Computed values

We ran HSE06 on InAlSb2 in P-4m2 (-1.5% biaxial strain in the (001) plane) and found that its calculated bandgap is 1.34 eV.